DFT results

gas-phase reaction Mo(NtBu)2(NEtMe)2 → Mo(NtBu)2(NEtMe) + NEtMe / a collision-limit estimate on ωB97M-V//PBE0-D3(BJ) (remark: not checked against measurements) / log10 k∞ (s⁻¹), upper bound, 200 °C: -12.1 / log10 k∞ (s⁻¹), upper bound, 300 °C: -6.3 / log10 k∞ (s⁻¹), upper bound, 400 °C: -2.2
the gas-phase reaction YEtCl2 → YCl2 + Et / a collision-limit estimate on PBE0-D3(BJ) (remark: not checked against measurements) / log10 k∞ (s⁻¹), upper bound, 200 °C: -10.2 / log10 k∞ (s⁻¹), upper bound, 300 °C: -5.1 / log10 k∞ (s⁻¹), upper bound, 400 °C: -1.5
the gas-phase reaction SbMe2(NiPr2) → SbMe2 + NiPr2 / a collision-limit estimate on r2SCAN-D4//PBE0-D3(BJ) (remark: not checked against measurements) / log10 k∞ (s⁻¹), upper bound, 200 °C: -0.9 / log10 k∞ (s⁻¹), upper bound, 300 °C: 2.7 / log10 k∞ (s⁻¹), upper bound, 400 °C: 5.2
gas-phase reaction Rh(allyl)(CO)3 → Rh(CO)3 + allyl / a collision-limit estimate on ωB97M-V//PBE0-D3(BJ) (remark: not checked against measurements) / log10 k∞ (s⁻¹), upper bound, 200 °C: -5.0 / log10 k∞ (s⁻¹), upper bound, 300 °C: -0.6 / log10 k∞ (s⁻¹), upper bound, 400 °C: 2.5